Calculated properties

crystal; space group; theory; net magnetization [μ_B/atom]
cubic Bi2Nb3Te5; No. 217; rev-vdW-DF2; 0.0
orthorhombic Sr2NbWO5N; No. 47; rev-vdW-DF2; 0.0
monoclinic Cs4KSiBiAs2; No. 11; DFT (r2SCAN); 0.0
trigonal Lu2Cu6ScIn3O12; No. 162; r2SCANh; 0.0
orthorhombic CaMnSiS4; No. 31; DFT (r2SCAN); 0.0
cubic Si31C33; No. 215; DFT (r2SCAN); 0.0
GaAl4P5; R3m; r2SCAN+rVV10; 0.0
hexagonal BaO; No. 194; DFT (r2SCAN); 0.0